Simulation summary

G0W0@r2SCAN (with r2SCAN's spin-orbit coupling added) run on zircon-type lutetium vanadate (space group I4₁/amd, No. 141) finished: computed minimum direct band gap (G0W0+SOC) = 5.28 eV, computed E_g,dir − E_g (G0W0+SOC) = 0.00 eV
HSE06, with r2SCAN's spin-orbit correction run on Ca3CdTe4 (space group P-43m) finished: computed photodiode band gap = 2.56 eV
time-dependent r2SCAN run on RuZnLaSrO₆ (space group Pc, No. 7) finished: main peak position of the TDDFT energy-loss function = 31.0 eV
r²SCAN run on TlFeF₆ (thallium iron fluoride) (space group R-3, No. 148) finished: shear modulus of elasticity = 22 GPa, elastic modulus (E) = 51 GPa
Boltzmann equation in r2SCAN+rVV10, with Hg's mass set to 112.4 run on MgHg₂Te₃ (magnesium mercury telluride) (space group Cc, No. 9), temperature: 300, mass of: Hg, mass: 112.4 finished: r2SCAN Boltzmann-transport lattice thermal conductivity κ_lat at 300 K, averaged over x, y and z, with the mass of one element artificially changed = 0.58 W m-1 K-1, largest principal value of the r2SCAN BTE lattice thermal conductivity tensor at 300 K with the mass of one element artificially altered = 0.60 W m-1 K-1, lattice thermal conductivity along the least conductive direction at 300 K (BTE, r2SCAN, one element's atomic mass modified) = 0.55 W m-1 K-1, ratio of maximum to minimum directional lattice thermal conductivity at 300 K from the Boltzmann transport equation with r2SCAN and an altered atomic mass for one element = 1.09, κ_lat (avg., isotopically pure, 300 K, r2SCAN-BTE, mass of one element modified) = 0.58 W m-1 K-1, average phonon linewidth-to-frequency ratio at 300 K from the r2SCAN Boltzmann transport equation with the mass of one element modified = 6.72 %
isotropic Eliashberg theory in PBEsol run on Bi3Te4 (space group R-3m) finished: superconducting transition temperature from isotropic Eliashberg theory = 1.5 K
HSE06 run on β-trilithium vanadate, carriers: both finished: HSE06 minimum direct VB1–VB2 splitting near the VBM = 0.00 eV, HSE06 max(⟨m_e*⟩, ⟨m_h*⟩) = 16.08 m0
AMSET without the carriers' screening of phonons (r2SCAN's bands fitted to HSE06's, with spin-orbit coupling) run on BiSrO₂I (space group Cmcm, No. 63) finished: AMSET-calculated electron mobility μ_e at 900 K = 3 cm2/V·s, (S²σ)_max (n-type, T = 900 K, AMSET) = 3.9 μW/(cm K²), n-type Seebeck coefficient S (10¹⁹ cm⁻³, 900 K, AMSET) = -470 μV K⁻¹, ZT at optimal n-type doping (T = 900 K, assumed κ_L) = 0.30, second-best-axis μ_n at 900 K computed with AMSET = 2 cm2/V·s, electron POP scattering rate at 900 K (undoped crystal) = 675.7 per ps
the Boltzmann equation for a metal (r2SCAN, scaled by Ziman's formula, with PBEsol's spin-orbit correction) run on Ti-W-Cu compound TiWCu (space group P4/nmm, No. 129) finished: ρ_ph(77 K) from Ziman's formula (r2SCAN, with any SOC correction) = 1.91 μΩ cm
LDA run on Nb5Se8 (space group C2/m) finished: formation energy per atom = -0.9 eV/atom
r2SCAN, Reuss's bound at 300 K run on Zr2Co2Ga (space group Immm) finished: r2SCAN Reuss-averaged bulk modulus at 300 K = 135.6 GPa
r²SCAN run on zinc monoselenide (ZnSe) (space group P6₃mc, No. 186), (11-21)-oriented surface finished: surface energy = 0.5 J/m^2; vs measured: ZnSe (F-43m): surface energy 0.6 J/m² ((110) face, fracture energy, fracture experiments)